DFT results

Compound & Case & Theory & Remark & Vacuum-aligned HOMO level of the starting slab [eV] & Lowest unoccupied level of the slab relative to the vacuum level before reaction [eV] & Change in outward dipole moment per cell from the initial surface to the transition state [e Å] \\
\hline
α-cristobalite SiO2(101) with 4.9 NH2 per nm² & etch step (*O)SiF3 + HF(g) → *OH + SiF4(g) (HF breaking the last Si-O back bond; once the site has reacted with 2 HF), simulation cell of 1.63 nm² & r2SCAN+rVV10 & the surface is metastable, as it has a lower form & -6.18 & -0.70 & -0.54 \\